With detailed balance with unit sticking on RPBE//rev-vdW-DF2, we obtain for CHCCCH on the Al/Ru-terminated (110) surface of RuAl (remark: the same calculation in rev-vdW-DF2 missed its lab check on binding energies) a log10 of the desorption rate constant in s⁻¹ (200 °C) of -13.1, a log10 of the desorption rate constant in s⁻¹ (300 °C) of -7.6 and a log10 of the desorption rate constant in s⁻¹ (400 °C) of -3.7.

Calculations on GeH2(OH)-GeH3 as a germanium cluster model, Ge-Ge bond oxidized by H2O2(aq) with F⁻(aq) (3 further explicit waters, etchant at 1 mol/L, its parts already together, one-step oxidation) with r²SCAN-D4/SMD//B3LYP-D4 (remark: this method missed its lab check) yield a Gibbs energy of the reactant complex relative to the separated reactants (25 °C) of 6.0 kJ/mol, a Gibbs energy of the transition state relative to the separated reactants (2 Ge-O bonds form, Ge-Ge breaks, O-O breaks and H transfer, 25 °C) of 88.1 kJ/mol and a Gibbs energy of the product complex relative to the separated reactants (25 °C) of -350.8 kJ/mol.

Calculations on the etch step (*Ge)2(*GeCl)GeCl + Br(g) → (*Ge)2GeBrCl + *GeCl• (Br• breaking the Ge-Ge dimer bond) on mono-Cl-terminated Ge(100)-(2×1) (one Cl bonded to each dimer atom) (1.28 nm² cell) with r²SCAN+rVV10 (remark: without the halogen atom's spin-orbit coupling) yield a zero-point correction to the adsorption energy before reaction of 0.01 eV and a zero-point correction to the reaction energy (from the separated reactants to the product) of 0.02 eV.

Calculations on Zn_Hf defect in a free-standing 1T-HfS2 monolayer with r²SCAN+rVV10+SOC (remark: one charge is never the lowest in HSE06 (negative U); such values missed their lab check) yield a transition level above valence band (+2/+1) of 0.10 eV, a transition level below conduction band (+2/+1) of 1.46 eV, a transition level relative to the vacuum level (+2/+1) of -6.54 eV, a transition level above valence band (+1/0) of -0.25 eV, a transition level below conduction band (+1/0) of 1.82 eV and a transition level relative to the vacuum level (+1/0) of -6.89 eV.

Calculations on Mg_4 on clean TiN(100) (lowest form found, unreacted with the surface) with r²SCAN+rVV10 (remark: this method missed its lab check; a larger cell may hold a lower, longer shape) yield a binding energy per atom against isolated adatoms (positive if bound) of 0.62 eV, an energy to detach one atom as an isolated adatom of 1.12 eV, an energy per atom relative to the bulk metal of 0.36 eV, a binding energy per atom against free atoms (positive if bound) of 1.45 eV and an energy to split into adsorbed clusters of 2 and 2 atoms of 1.31 eV.

Calculations on ruthenium monosilicide in Pm-3m (in tension along [211], other stresses relaxed) with GGA-PBEsol (remark: past the first instability in r2SCAN) yield a true tensile stress (at 7.5% tensile strain) of 16.0 GPa, a true tensile stress (at 10% tensile strain) of 19.2 GPa, a true tensile stress (at 12.5% tensile strain) of 21.2 GPa, a true tensile stress (at 15% tensile strain) of 22.5 GPa, a true tensile stress (at 17.5% tensile strain) of 23.3 GPa and a true tensile stress (at 20% tensile strain) of 23.4 GPa.

With RPBE//r²SCAN+rVV10, we obtain for the reaction Ba* + 2 F* + 2 Al(CH3)3(g) → Ba vacancy + Ba(CH3)2(g) + 2 AlF(CH3)2(g) at a top Ba atom (originally bonded to 7 F) on BaF2(111) (1.48 nm² cell) (remark: r2SCAN+rVV10 missed its lab check on which materials etch) an overall reaction energy per atom removed of 5.79 eV.

With r²SCAN on HSE06 geometries, we obtain for the P–Mn complex (P_N–Mn_Ga) in hexagonal gallium nitride (charge 0, spin 2, about C3v symmetry, nucleus: Mn with 3 N at 1.99 Å and 1 P at 2.24 Å, part of the defect and with the most spin) a net spin on the atom (in its Voronoi cell) of 3.752 electrons.

Calculations on Sb diffusion via vacancies in niobium nitride in P-6m2 (on Nb's site, paired with a vacancy of Nb) with RPBE on r²SCAN geometries (remark: the same calculation in r2SCAN missed its lab check) yield an activation energy of diffusion at a fixed vacancy concentration of 2.57 eV.

Calculations on the recoil ejection of F from the surface of pristine Al(110) after an uptake of 6.7 F atoms nm⁻² (kick along the outward normal to the F atom, which has 1 F-Al bond to the surface and is outermost, 0.90 nm² cell at 0 K) with r²SCAN (remark: this method missed its lab check on differences between elements' cohesive energies) yield a frozen-atom removal energy (to take neutral F far away with every atom frozen) of 7.23 eV.

Calculations on an O atom (bonded to 1 Ga and 3 Zn; 3.68 Å from the defect) at an O vacancy holding one H (charge +1; as H on metal; the missing O was bonded to 1 Ga and 3 Zn; nearest metals Ga at 1.7 Å, Zn at 2.0 Å, Zn at 2.3 Å, Zn at 2.4 Å and Zn at 3.4 Å) in amorphous gallium-zinc oxide (1:5 Ga:Zn) with LAK on r²SCAN geometries (remark: such values missed their lab check; a learned potential made the glass) yield a quadrupole coupling C_Q of ¹⁷O of 1.81 MHz.

Calculations on rutile TiO2 with 1 Pb for Ti and 2 Ta for Ti in 16 formula units (lowest arrangement found, stress-free, space group P1, the ideal rutile cell's axes a ≤ b) with GGA-PBEsol (remark: the same calculation in r2SCAN+rVV10 missed its lab check; the rutile cell can't hold a distortion that may lower it; the cell is polar, so this may be a frozen ferroelectric's response; the gap is narrow, which makes responses unsure; undoped rutile TiO2 comes out much too soft) yield a soft-mode share of the ionic permittivity along a of 0.44, a soft-mode share of the ionic permittivity along b of 0.36 and a soft-mode share of the ionic permittivity along c of 0.49.

Calculations on C diffusion along the bcc W Σ5[001](310) STGB with GGA-PBEsol (remark: the same calculation in r2SCAN missed its lab check) yield an activation energy including any defect formation (along [001]) of 2.00 eV, an activation energy including any defect formation (along [1-30]) of 2.00 eV, an activation energy in the easiest direction minus the bulk's of 0.44 eV and an activation energy in the easiest direction minus the bulk's, plus the segregation energy of -2.46 eV.

With ωB97M-V//ωB97X-D3(BJ), we obtain for the gas-phase ligand exchange Ru(acac)2(CO)2 + Al(CH3)2Cl → Ru(acac)Cl(CO)2 + Al(acac)(CH3)2 (acac: acetylacetonate) (remark: not checked against measurements) a reaction enthalpy at 298 K of -24.3 kJ/mol, a Gibbs energy of reaction at 100 °C and 1 bar of -30.3 kJ/mol, a Gibbs energy of reaction at 200 °C and 1 bar of -32.6 kJ/mol, a Gibbs energy of reaction at 300 °C and 1 bar of -35.0 kJ/mol and a Gibbs energy of reaction at 400 °C and 1 bar of -37.5 kJ/mol.

With transition-state theory with Eckart tunneling on PW6B95-D3(BJ)//ωB97X-D3(BJ), we obtain for the gas-phase reaction InCl3 + PH3 → In(PH2)Cl2 + HCl (remark: the same calculation in ωB97M-V missed its lab check on rates) a log10 of the rate constant in cm³ molecule⁻¹ s⁻¹ (100 °C, high-pressure limit) of -21.1, a log10 of the rate constant in cm³ molecule⁻¹ s⁻¹ (200 °C, high-pressure limit) of -19.4, a log10 of the rate constant in cm³ molecule⁻¹ s⁻¹ (300 °C, high-pressure limit) of -18.3 and a log10 of the rate constant in cm³ molecule⁻¹ s⁻¹ (400 °C, high-pressure limit) of -17.4.

With HISS, we obtain for an O vacancy with 2 N in place of 2 O beside it near the interface of amorphous HfO2 on amorphous SiO2 (1.2 Å into the amorphous HfO2 from interface 1) (remark: one site in one model; a metastable level in HSE06; involves a charge at which two N have bonded as N2 or its anion; a nearby site is lower; a lower state of another sort isn't counted; the defect moves or rebonds away from this site; includes a wider rearrangement of the stack; an unsure charge correction; the same calculation in HSE06 missed its lab check) a transition level above valence band of amorphous HfO2 (+4/+3) of 3.19 eV.

Calculations on the elementary step SiClI2* → SiI2* + Cl* over the silicon-terminated (021) facet of C49-phase TiSi2 (axis convention a < c < b) with harmonic transition-state theory on RPBE//rev-vdW-DF2 (remark: the surface itself rearranges; an adsorbate has partly split) yield a log10 of the forward rate constant in s⁻¹ (200 °C) of 6.6, a log10 of the forward rate constant in s⁻¹ (300 °C) of 7.8 and a log10 of the forward rate constant in s⁻¹ (400 °C) of 8.6.

With transition-state theory with Eckart tunneling on ωB97M-V//ωB97X-D3(BJ), we obtain for the gas-phase protolysis SiH(N(CH3)2)3 + HBr → SiHBr(N(CH3)2)2 + HN(CH3)2 (remark: this method missed its lab check on rates; overstated, as the saddle lies below the reactants) a log10 of the reaction probability per collision (100 °C, high-pressure limit) of -2.4, a log10 of the reaction probability per collision (200 °C, high-pressure limit) of -2.9, a log10 of the reaction probability per collision (300 °C, high-pressure limit) of -3.2 and a log10 of the reaction probability per collision (400 °C, high-pressure limit) of -3.4.

With LAK on r²SCAN geometries, we obtain for a Zn atom (bonded to 4 O; 3.86 Å from the defect) at an O vacancy (charge +2; the missing O was bonded to 1 In, 1 Ga and 2 Zn; nearest metals Zn at 2.1 Å, Zn at 2.3 Å, Ga at 2.3 Å, In at 2.6 Å and Ga at 2.9 Å) in amorphous In-Ga-Zn oxide (In:Ga:Zn = 1:1:4) (remark: such values missed their lab check; a learned potential made the glass) a quadrupole coupling C_Q of ⁶⁷Zn of 13.4 MHz.

With r²SCAN-D4/SMD//B3LYP-D4, we obtain for the Si-N cleavage reaction in silicon nitride wet etching by aqueous HF2⁻ (model cluster Si(OH)3-NHSiH3) (no further explicit waters, etchant at 1 mol/L, associative path) (remark: this method missed its lab check; with so few waters the barrier may be far off; ωB97M-V's Si-N barriers are far below those from measured etch rates) a Gibbs energy barrier at 25 °C (largest rise from the reactants or any minimum reached first) of 41.3 kJ/mol and a log10 of the Eyring rate per bond in s⁻¹ (25 °C, 1 mol/L of etchant) of 5.6.

With ωB97M-V/C-PCM//B3LYP-D4, we obtain for the cleavage of the Y–O bond by aqueous F⁻ in the Y(OH)F(H2O)-OY(OH)2(H2O) cluster model of Y2O3 (3 further explicit waters, etchant at 1 mol/L, a path on which the metal first binds the new group) (remark: this method missed its lab check; rough, as its top isn't a saddle; the metal has fewer neighbors than in many solids, so may react far more easily than its film; the metal may hold too few waters; ωB97M-V's barriers on metals are below measured ones; forms with a further bridge, which can be much lower, were left out) a Gibbs energy barrier at 25 °C (largest rise from the reactants or any minimum reached first) of 47.8 kJ/mol and a log10 of the Eyring rate per bond in s⁻¹ (25 °C, 1 mol/L of etchant) of 4.4.

Calculations on the reaction La(tfac)* + Cl* + Htfac(g) → La(tfac)2* + HCl(g) (tfac = trifluoroacetylacetonate) at a top La atom (originally bonded to 8 Cl) on LaCl3(10-10) (1.96 nm² cell) with r²SCAN+rVV10 (remark: not checked against measurements) yield a reaction energy of the ligand's uptake of -0.26 eV.

Calculations on the decomposition of Al(C2H5)3* to Al(C2H5)2* + C2H5* on PF3-covered Al/Ni-terminated NiAl(110) at 2.1 PF3/nm² (0.94 nm² cell) with RPBE//rev-vdW-DF2 yield an energy of the transition state relative to the gas-phase reactant of 0.80 eV and an energy of the transition state less that on the clean surface, both relative to the gas of 0.38 eV.

With r²SCAN ΔSCF on r²SCAN+rVV10 geometries, we obtain for a surface Pd atom (bonded to 9 Pd, and to N and 3 Si of the adsorbate; 0.1 Å below the adsorbate-free surface's top heavy atom) beside reacted trisilylamine (split into H6NSi3 (on Pd) and 3 × H (on Pd)) on pristine Pd(111) (coverage 0.95 per nm²) (remark: its lab check passed, but had no case like this; other products may be lower) a core-level Pd 3d5/2 binding energy (from the Fermi level, calibrated to one measured line) of 335.50 eV, a core-level Pd 3d5/2 binding-energy shift (relative to the substrate's own line) of 0.41 eV, an initial-state part of the Pd 3d5/2 shift (relative to the substrate's own line) of 0.20 eV and a final-state (screening) part of the Pd 3d5/2 shift (relative to the substrate's own line) of 0.21 eV.